formula	space group	system	theory	surface energy [J/m2]
SrAlGe	P-6m2	(11-20) surface, 8.6 Å film	SevenNet-l3i5 (machine-learned potential)	0.6
Li₂MgCd (110)	#225	9.5 Å thin film	DFT (PBE)	0.6